RPBE on r2SCAN geometries gives an Ir atom occupying an Ru site in amorphous Ru₄₆W₂₈N₂₆ (mean across local environments, one per site) (remark: not checked against measurements; a learned potential made the glass; some hops end in hardly any well; only 2 sites gave a value; sites were chosen for an easy hop of the host's atom) a vacancy-mediated migration barrier into an adjacent Ru vacancy of 0.77 eV and a vacancy-hop activation energy relative to Ru self-diffusion (migration barrier difference minus binding energy) of -0.10 eV.

r2SCAN predicts that an Al atom occupying an Ru site in amorphous Ru₅₀Zr₅₀ (mean across local environments, one per site) (remark: not checked against measurements; a learned potential made the glass; sites were chosen for an easy hop of the host's atom) has a vacancy-mediated migration barrier into an adjacent Ru vacancy of 1.31 eV.

RPBE on r2SCAN geometries gives an Rh atom occupying an Ru site in amorphous Ru₄₆W₂₈N₂₆ (mean across local environments, one per site) (remark: not checked against measurements; a learned potential made the glass; some hops end in hardly any well; only 2 sites gave a value; sites were chosen for an easy hop of the host's atom) a vacancy-mediated migration barrier into an adjacent Ru vacancy of 0.60 eV and a vacancy-hop activation energy relative to Ru self-diffusion (migration barrier difference minus binding energy) of -0.36 eV.